Calculated properties

According to r2SCAN+rVV10, the reaction W-O + NH3 → W-NH2 + H-O of one molecule with one W-O bond in amorphous WO3 (at one 1.94 Å bond picked for a low transition state, with the attacked W bonded to 5 O, and the leaving O to 2 W at an angle of 105° to the bond, with the molecule beside it, before it reacts) (remark: a learned potential made the glass; other bonds change too; its cells are open ones, with large voids) has a W···O separation of the attacked centre and the leaving atom of 1.99 angstrom, a distance between the attacked W and the N of the molecule of 2.24 angstrom, a distance between the N of the molecule and the transferred H of 1.03 angstrom and an internuclear distance r from the migrating H to the leaving-group O of 2.66 angstrom.